[LAK on r2SCAN geometries] amorphous Ga2O3, Ga atom (bonded to 4 O; 2.57 Å from the defect) at interstitial H (charge -1; as a hydroxyl; nearest metals Ga at 2.5 Å, Ga at 2.6 Å, Ga at 2.6 Å, Ga at 2.7 Å and Ga at 3.0 Å) (remark: such values missed their lab check; a learned potential made the glass; metals trap two of the electrons, and in HSE06 such forms are almost never as stable as charge +1): ⁷¹Ga quadrupolar coupling constant C_Q = 16.9 MHz
[r²SCAN] amorphous Ga-Zn oxide (Ga:Zn = 1:1), Ga atom (bonded to 4 O; 3.76 Å from the defect) at interstitial H (charge -1; as H on metal; nearest metals Zn at 1.7 Å, Zn at 1.9 Å, Ga at 2.4 Å, Ga at 3.2 Å and Zn at 3.3 Å) (remark: such values missed their lab check; a learned potential made the glass; usually not the lowest form at this charge; the sign means little, as η is near 1): ⁷¹Ga quadrupolar coupling constant C_Q = 13.5 MHz, electric-field-gradient (EFG) asymmetry η = 0.92
[r²SCAN] amorphous phase of In-Ga-Zn-O with 5:1:3 cation stoichiometry, Ga atom (bonded to 4 O and 1 H; to 4 O without the defect; 1.70 Å from the defect) at interstitial H (charge -1; as H on metal; nearest metals Zn at 1.7 Å, Ga at 1.7 Å, Zn at 2.8 Å, Zn at 2.9 Å and Ga at 3.1 Å) (remark: such values missed their lab check; a learned potential made the glass; usually not the lowest form at this charge; includes a lasting rearrangement of the glass): ⁷¹Ga quadrupolar coupling constant C_Q = -21.5 MHz, electric-field-gradient (EFG) asymmetry η = 0.73
[HSE06 on r2SCAN geometries] a-InGaZnO4, Ga atom (bonded to 4 O; 3.86 Å from the defect) at interstitial H (charge -1; as H on metal; nearest metals Zn at 1.6 Å, Zn at 1.7 Å, Zn at 3.0 Å, Ga at 3.1 Å and Zn at 3.2 Å) (remark: such values missed their lab check; a learned potential made the glass; usually not the lowest form at this charge): ⁷¹Ga quadrupolar coupling constant C_Q = -7.5 MHz